First-principles data

amorphous SiO2 with 4.1 OH per nm², reaction O-H* + Y(MeCp)3 → O-Y(MeCp)2* + MeCpH (Y(MeCp)3 = tris(methylcyclopentadienyl)yttrium), 1.45 nm² cell, gas at 10 Pa | transition-state theory on ωB97M-V//r2SCAN+rVV10 (remark: r2SCAN+rVV10 missed its lab check on sticking probabilities; one patch of a glass that a learned potential made; the slab has a lower form) | log10 of the net rate per site in s⁻¹ at 150 °C, for this reaction in the absence of competing ones 4.1 | log10 of the net rate per site in s⁻¹ at 250 °C, for this reaction in the absence of competing ones 4.0 | log10 of the net rate per site in s⁻¹ at 350 °C, for this reaction in the absence of competing ones 3.3 | log10 of the net rate per site in s⁻¹ at 450 °C, for this reaction in the absence of competing ones 2.6
hydroxyl-covered (-111) face of monoclinic-phase HfO<sub>2</sub> with 2.3 singly coordinated and 2.3 bridging OH species per nm², reaction O-H* + MoO2Cl2 → O-MoO2Cl* + HCl at a full inhibitor layer of (dimethylamino)trimethylsilane (bound by SiMe3(NMe2) + H* → SiC3H9* + C2H7N; 3.1 per nm²), less one molecule per cell,, supercell area of 1.31 nm² | ωB97M-V//r2SCAN+rVV10 (remark: not checked against measurements; the reference layer relaxed to a lower form) | reaction energy from the separated reactants to the adsorbed products -1.13 eV | net reaction energy with reactants and products at infinite separation -0.92 eV
clean copper (111) surface, reaction Ru(tmm)(CO)3 → Ru(tmm)(CO)2* + CO* (Ru(tmm)(CO)3 = tricarbonyl(trimethylenemethane)ruthenium) at a full inhibitor layer of p-toluidine (bound by toluidine → C7H8N* + ½ H2; 4.0 per nm²), supercell area of 1.48 nm² | r2SCAN+rVV10 (remark: a surface atom is drawn up, over an unknown barrier; an unconfirmed saddle; the inhibitors move aside, over an unknown barrier) | TS bond length of the reacting Ru–C pair 2.54 Å | TS bond length of the reacting Ru–Cu pair 2.68 Å | TS bond length of the reacting C–Cu pair 2.12 Å
clean tungsten (110) surface, reaction Hf(NMe2)4 → Hf(NMe2)3* + NMe2* (Hf(NMe2)4 = tetrakis(dimethylamido)hafnium) at a full inhibitor layer of octylphosphonic acid (bound by OctPO3H2 → PC8H18O3* + ½ H2; 5.4 per nm²), 1.48 nm² periodic slab, gas held at 10 Pa | transition-state theory on r2SCAN+rVV10 (remark: not checked against measurements; a surface atom is drawn up, over an unknown barrier; from a constrained structure, not a true saddle; its electronic state is in doubt; the inhibitors move aside, over an unknown barrier; with estimated vibrations) | log10 of the first-order pre-exponential factor for reaction of the adsorbed species in s⁻¹ at 250 °C 8.2 | log k (base 10, k in s⁻¹) for the surface reaction from the adsorbed state at 250 °C -139.9